First-principles data

| Crystal | Space group | Case | Functional | Calculated E_gap [eV] | experiment |
|---|---|---|---|---|---|
| HfSiO4 | F-43m | - | PBEsol | 4.92 | HfSiO4 (amorphous): band gap = 6.0 eV |
| rorisite (CaFCl) | P4/nmm | - | HSE06@PBE | 7.39 | - |
| ordered AlP0.5As0.5 | #160 | -3.6% equibiaxial strain in (11-20) | PBE0@PBE | 2.08 | - |
| ordered Sc0.75In0.25N | #166 | - | PBE0 | 2.44 | - |